Crystal, System, Method, Remark, Result
"Tl-doped SiGe (F-43m, 7.3×10²⁰ cm⁻³, 3.12% of Si sites substituted)", "ordered-alloy model without spin-orbit coupling, periodic arrangement of neutral dopant atoms, undoped bulk r2SCAN cell dimensions", HSE06 on r²SCAN geometries, not checked against measurements, doping shift ΔEv of the lowest-energy component of the split VB edge -0.717 eV; Bloch spectral weight of the lowest level of the split VBM 15 %; energy shift upon doping of the second-lowest component of the split valence band maximum 0.233 eV; VBM spectral weight (second split component from the bottom) 83 %
4H polytype of SiC (P6₃mc) with boron substituted for 2.78% of its carbon atoms (1.3×10²¹ dopants per cm³), "neutral dopants periodically arranged on quasi-cubic sites (4 Si neighbors, symmetry 3m), undoped lattice constants from r2SCAN, SOC omitted", LAK on r²SCAN geometries, "not checked against measurements; another form is close in energy, and other methods may prefer it; its carriers are neither clearly free nor bound; the valence band edge is ill-defined", dopant-induced shift ΔE of the lowest-lying sublevel of the minority-spin valence-band edge -0.233 eV; spectral weight of the lowest VBM-derived level (minority spin) 46 %; shift due to doping of the second-lowest minority-spin level arising from the splitting of the valence band maximum (VBM) 0.469 eV; host VBM character of the second-lowest VBM-derived minority-spin level 51 %
4H polytype of SiC (P6₃mc) with bismuth substituted for 2.08% of its carbon atoms (1.0×10²¹ dopants per cm³), "neutral impurity under periodic boundary conditions, hexagonal-layer site surrounded by 4 Si, site-symmetry group 3m, cell held at the undoped r2SCAN lattice, without spin-orbit coupling", HSE06 on r²SCAN geometries, "not checked against measurements; another form is close in energy, and other methods may prefer it; the valence band edge is ill-defined", doping shift ΔEv of the lowest-energy component of the split VB edge -0.296 eV; Bloch spectral weight of the lowest level of the split VBM 48 %; energy shift upon doping of the second-lowest component of the split valence band maximum 0.413 eV; VBM spectral weight (second split component from the bottom) 46 %
2H-WSe2 (P63/mmc) with N on 1.56% of the Se sites (5.0×10²⁰ cm⁻³), "bulk layered crystal, periodic array of neutral dopants, at the undoped r2SCAN+rVV10 lattice, no spin-orbit coupling", r²SCAN on r²SCAN+rVV10 geometries, not checked against measurements; its carriers are neither clearly free nor bound; the valence band edge is ill-defined, dopant-induced shift ΔE of the lowest-lying sublevel of the minority-spin valence-band edge -0.451 eV; spectral weight of the lowest VBM-derived level (minority spin) 25 %; shift due to doping of the second-lowest minority-spin level arising from the splitting of the valence band maximum (VBM) 0.223 eV; host VBM character of the second-lowest VBM-derived minority-spin level 72 %
4H-SiC (P63mc) with In on 2.08% of the Si sites (1.0×10²¹ cm⁻³), "periodic array of neutral dopants, site beside 4 C (hexagonal), at the undoped r2SCAN lattice, site symmetry 3m, no spin-orbit coupling", DFT-r2SCAN, "not checked against measurements; another form is close in energy, and other methods may prefer it", doping shift ΔEv of the lowest-energy component of the split VB edge -0.357 eV; Bloch spectral weight of the lowest level of the split VBM 19 %; energy shift upon doping of the second-lowest component of the split valence band maximum 0.118 eV; VBM spectral weight (second split component from the bottom) 77 %
4H polytype of SiC (P6₃mc) with bismuth substituted for 2.78% of its carbon atoms (1.3×10²¹ dopants per cm³), "neutral impurity under periodic boundary conditions, hexagonal-layer site surrounded by 4 Si, site-symmetry group 3m, cell held at the undoped r2SCAN lattice, without spin-orbit coupling", LAK on r²SCAN geometries, "not checked against measurements; another form is close in energy, and other methods may prefer it; its carriers are neither clearly free nor bound; the valence band edge is ill-defined", "majority-spin VB edge shift (doped − undoped), lowest split level -0.250 eV; weight of the valence band maximum (VBM) state in its lowest split level, majority spin 70 %; change in energy with doping of the next-to-lowest level split from the top of the valence band, for majority spin 1.004 eV; spectral weight of the second-lowest majority-spin level derived from the valence-band edge 24 %"
"heavily zirconium-doped ZnO (P63mc, 6.25% of the zinc replaced, 2.6×10²¹ dopant atoms/cm³)", "periodic dopants in the neutral charge state, lattice vectors of the r2SCAN-relaxed undoped host, spin-orbit effects omitted", HSE06 on r²SCAN geometries, not checked against measurements, doping shift ΔEv of the lowest-energy component of the split VB edge -0.635 eV; Bloch spectral weight of the lowest level of the split VBM 9 %; energy shift upon doping of the second-lowest component of the split valence band maximum 0.007 eV; VBM spectral weight (second split component from the bottom) 68 %
Ia-3 In2O3 containing 1.9×10²¹ Sn atoms/cm³ in place of 6.25% of the In atoms, "neutral dopant in a periodic supercell, site coordinated by 6 O, undoped r2SCAN lattice parameters, site symmetry -3, without SOC", HSE06 on r²SCAN geometries, "not checked against measurements; another form is close in energy, and other methods may prefer it", doping shift ΔEv of the lowest-energy component of the split VB edge -0.123 eV; Bloch spectral weight of the lowest level of the split VBM 15 %; energy shift upon doping of the second-lowest component of the split valence band maximum -0.073 eV; VBM spectral weight (second split component from the bottom) 80 %
In2O3 (Ia-3) with Lu on 6.25% of the In sites (1.9×10²¹ cm⁻³), "periodic array of neutral dopants, site beside 6 O, at the undoped r2SCAN lattice, site symmetry 2, no spin-orbit coupling", DFT-r2SCAN, "not checked against measurements; another form is close in energy, and other methods may prefer it", doping shift ΔEv of the lowest-energy component of the split VB edge -0.091 eV; Bloch spectral weight of the lowest level of the split VBM 11 %; energy shift upon doping of the second-lowest component of the split valence band maximum -0.010 eV; VBM spectral weight (second split component from the bottom) 82 %
3C-SiC crystal (F-43m) with 3.0×10²¹ gallium atoms per cubic centimeter incorporated on 6.25% of its silicon sites, "periodic dopants in the neutral charge state, lattice vectors of the r2SCAN-relaxed undoped host, spin-orbit effects omitted", HSE06 on r²SCAN geometries, not checked against measurements, doping shift ΔEv of the lowest-energy component of the split VB edge -0.757 eV; Bloch spectral weight of the lowest level of the split VBM 11 %; energy shift upon doping of the second-lowest component of the split valence band maximum 0.294 eV; VBM spectral weight (second split component from the bottom) 86 %
"Ge-doped InP (F-43m, 7.3×10²⁰ cm⁻³, 3.7% of P sites substituted)", "ordered neutral dopants, r2SCAN+rVV10 lattice parameters of the pristine host, spin-orbit coupling neglected", LAK on r²SCAN geometries, not checked against measurements; its carriers are neither clearly free nor bound; the valence band edge is ill-defined, dopant-induced shift ΔE of the lowest-lying sublevel of the minority-spin valence-band edge -0.297 eV; spectral weight of the lowest VBM-derived level (minority spin) 31 %; shift due to doping of the second-lowest minority-spin level arising from the splitting of the valence band maximum (VBM) 0.281 eV; host VBM character of the second-lowest VBM-derived minority-spin level 68 %
4H polytype of SiC (P6₃mc) with aluminum substituted for 6.25% of its silicon atoms (3.0×10²¹ dopants per cm³), "neutral impurity under periodic boundary conditions, hexagonal-layer site surrounded by 4 C, site-symmetry group 3m, cell held at the undoped r2SCAN lattice, without spin-orbit coupling", DFT-r2SCAN, "not checked against measurements; another form is close in energy, and other methods may prefer it", doping shift ΔEv of the lowest-energy component of the split VB edge -0.363 eV; Bloch spectral weight of the lowest level of the split VBM 21 %; energy shift upon doping of the second-lowest component of the split valence band maximum 0.218 eV; VBM spectral weight (second split component from the bottom) 78 %